First-principles data

Formula	Space group	System	Functional	Remark	Result
trigonal Ga3InTe3Se	P3m1	Bi on the Se site (Bi_Se), 1 out of 4	CAM-B3LYP	-	calculated largest energy gap near the Fermi level 1.535 eV; calculated E_LUMO − E_HOMO 0.000 eV
rock salt CeO	-	(001) facet, 9.8 Å slab	HSE03	-	electronic DOS in a window of about ±0.2 eV centered on the Fermi energy 0.741 states/eV per atom
Ir4Rh	C2/m	Pt substituting for Rh, 1 in 6	DFT (PBEsol)	-	substitution energy E_sub 0.31 eV
monoclinic BiBaBO4	C2/m	neutral Bi monovacancy (V_Bi), supercell of 42 atoms	DSH	doubtful	calculated largest energy gap near the Fermi level 3.263 eV